Calculated properties

We ran PBEsol on structure no. 971933 of silicon in the −1 charge state, with addition of 1 fluorine and 1 tin and removal of 3 silicon atom(s) and found that its ΔE vs. initial structure is -1.41 eV.